Compound	Symmetry	Case	Functional	Remark	Result
interstitial H in amorphous InGaZnO4 of low density (5.53 g/cm³)	-	charge 0, with H bonded to Zn at 1.79 Å, Zn at 1.82 Å, and 2.42 Å from the nearest O	r²SCAN	a learned potential made the glass	Bader charge of H -0.14 e
V_O+H complex in a-InZnO with In:Zn = 1:2	-	net charge 0, bond lengths: H-Zn 1.76 Å, H-In 1.86/2.38 Å, closest H-O contact: 2.43 Å	r²SCAN	a learned potential made the glass	Bader charge of H -0.45 e
an O vacancy holding one H in amorphous Ga-Zn oxide (Ga:Zn = 1:5)	-	charge 0, with H bonded to Ga at 1.60 Å, Zn at 2.14 Å, Zn at 2.25 Å, and 2.59 Å from the nearest O	r²SCAN	a learned potential made the glass	Bader charge of H -0.44 e
one H atom captured in an O vacancy in a-InGaZnO_x (In:Ga:Zn = 1:3:6)	-	H bound to Ga/Zn at 1.64/1.78 Å, q = 0, no O closer to H than the one at 2.44 Å	r²SCAN	a learned potential made the glass	Bader charge of H -0.43 e
interstitial H in amorphous Ga-Zn oxide (Ga:Zn = 1:2)	-	charge 0, with H bonded to Zn at 1.72 Å, Ga at 1.95 Å, and 2.28 Å from the nearest O	r²SCAN	a learned potential made the glass	Bader charge of H -0.16 e
one H atom captured in an O vacancy in a-InGaZnO_x (In:Ga:Zn = 4:2:3)	-	H bound to Ga/In at 1.62/2.06 Å, q = 0, no O closer to H than the one at 2.36 Å	r²SCAN	a learned potential made the glass	Bader charge of H -0.43 e
Mo	Im-3m	H interstitial defect, lowest-energy site, H coordinated by 4 Mo	r²SCAN	-	Bader charge on H -0.53 e; volume of the H atom's Bader basin 3.4 Å³